First-principles data

At the DFT-r2SCAN level, Rb3H3P2O8 in C2/m shows an average atomic basin volume of rubidium from Bader analysis of 26.0 Å3, an average atomic basin volume of hydrogen from Bader analysis of 1.1 Å3, an average atomic basin volume of phosphorus from Bader analysis of 2.9 Å3 and an average atomic basin volume of oxygen from Bader analysis of 17.5 Å3.
According to DFT-HSE06, SrLaAgTe3 in P21/m has a computed E_gap of 1.30 eV.
At the DFT-r2SCAN level, Co3MnTe4 in P-43m shows an E_form of -0.12 eV per atom.
At the DFT-r2SCAN level, Ca2PdZn4Ga3 in P-4m2 shows a σ_abs/V for a small spherical nanoparticle in water at λ = 400–700 nm of 21 μm²/μm³ and a σ_abs/V for a small spherical nanoparticle in water at λ = 700–1350 nm of 4.6 μm²/μm³.
At the r2SCAN+rVV10 level, LaMgInTe3 in Cmcm shows a m*h,a of 0.33 mₑ, a mh* (∥ c) of 1.0 mₑ and a b-axis hole effective mass of 1.1 mₑ.
According to r2SCAN+U, NpMo2O6 in P42/mnm has a magnetic moment at the Np site of 1.76 Bohr magnetons and a magnetic moment at the Mo site of 1.60 Bohr magnetons.
At the r2SCAN+rVV10 level, GdAuSnTe3 in Cmcm shows a Gd-projected spin moment magnitude from a calculation with spin-orbit coupling of 7.01 Bohr magnetons.
According to r2SCAN with spin–orbit coupling, BaSrAsH in P63mc has an Eg (r2SCAN+SOC) of 2.02 eV.